First-principles data

Formula & Space group & Case & Method & Result & experiment \\
\hline
Bi$_2$BaS$_4$ & Cmcm, no. 63 & - & DFT (PBEsol) & threshold energy for strong absorption (10 per micrometer) 1.923 eV; reflectance R at λ = 589 nm 43.26 %; n(589 nm) 4.664; n(193 nm) 1.472; imaginary refractive index (193 nm) 1.751 & - \\
ZnPd$_3$O$_6$ & Cmmm, no. 65 & -1.5% uniaxial strain along [010], other dimensions held & hybrid DFT (HSE06) & threshold energy for strong absorption (10 per micrometer) 2.737 eV; reflectance R at λ = 589 nm 28.67 %; n(589 nm) 3.282; imaginary refractive index (589 nm) 0.262; n(193 nm) 1.823; imaginary refractive index (193 nm) 1.318 & - \\
NiWO4 & P2/c & -2% biaxial strain in the (010) plane & DFT (r2SCAN) & threshold energy for strong absorption (10 per micrometer) 2.955 eV; reflectance R at λ = 589 nm 23.14 %; n(589 nm) 2.851; imaginary refractive index (589 nm) 0.081; n(193 nm) 1.803; imaginary refractive index (193 nm) 1.244 & - \\
bismuth selenochloride & P2$_1$/m, no. 11 & - & r2SCAN+D3(BJ) & threshold energy for strong absorption (10 per micrometer) 2.844 eV; reflectance R at λ = 589 nm 27.97 %; n(589 nm) 3.243; imaginary refractive index (589 nm) 0.087; n(193 nm) 0.560; imaginary refractive index (193 nm) 1.856 & - \\
PbZrSe3 & Pm-3m & - & SCAN+rVV10 & threshold energy for strong absorption (10 per micrometer) 1.248 eV; reflectance R at λ = 589 nm 49.40 %; n(589 nm) 3.502; imaginary refractive index (589 nm) 2.723; n(193 nm) 1.177; imaginary refractive index (193 nm) 1.433 & - \\
cinnabar mercuric telluride & - & -3.6% uniaxial strain along [0001] & MN12-L & threshold energy for strong absorption (10 per micrometer) 1.889 eV; reflectance R at λ = 589 nm 50.01 %; n(589 nm) 5.426; imaginary refractive index (589 nm) 1.457; n(193 nm) 1.176; imaginary refractive index (193 nm) 1.676 & unstrained HgTe (F-43m): refractive index 3.7 \\
SnSeO$_5$ & C2/c, no. 15 & at 6 GPa & BEEF-vdW & threshold energy for strong absorption (10 per micrometer) 3.754 eV; reflectance R at λ = 589 nm 11.88 %; n(589 nm) 2.052; imaginary refractive index (589 nm) 0.000; n(193 nm) 2.036; imaginary refractive index (193 nm) 0.662 & - \\
InGa4AlN6 & P3 & -1.5% uniaxial strain along [0001] & MVS & threshold energy for strong absorption (10 per micrometer) 4.128 eV; reflectance R at λ = 589 nm 15.98 %; n(589 nm) 2.332; imaginary refractive index (589 nm) 0.000; n(193 nm) 2.744; imaginary refractive index (193 nm) 0.867 & - \\
AgSnTlS3 & Cmcm & -1.6% biaxial strain in the (001) plane & DFT (PBEsol) & threshold energy for strong absorption (10 per micrometer) 1.352 eV; reflectance R at λ = 589 nm 46.89 %; n(589 nm) 4.617; n(193 nm) 1.370; imaginary refractive index (193 nm) 1.961 & - \\
Al$_2$GeS & I$\bar{4}$2d, no. 122 & at 2 GPa & hybrid DFT (HSE06) & threshold energy for strong absorption (10 per micrometer) 2.817 eV; reflectance R at λ = 589 nm 28.60 %; n(589 nm) 3.299; imaginary refractive index (589 nm) 0.008; n(193 nm) 1.879; imaginary refractive index (193 nm) 2.311 & - \\
Au$_3$Rb$_2$CsSb$_2$ & R$\bar{3}$m, no. 166 & - & r2SCAN+D3(BJ) & threshold energy for strong absorption (10 per micrometer) 1.967 eV; reflectance R at λ = 589 nm 40.13 %; n(589 nm) 4.244; imaginary refractive index (589 nm) 0.926; n(193 nm) 1.247; imaginary refractive index (193 nm) 1.270 & - \\
TeO3 & P6322 & - & hybrid DFT (HSE06) & threshold energy for strong absorption (10 per micrometer) 4.161 eV; reflectance R at λ = 589 nm 15.73 %; n(589 nm) 2.313; imaginary refractive index (589 nm) 0.055; n(193 nm) 2.027; imaginary refractive index (193 nm) 0.429 & - \\